Task: estimate the r²SCAN linear response, Monte Carlo result for VMnB₃ [No. 63] (transition: Néel).
Answer: Néel temperature by linear response 821 K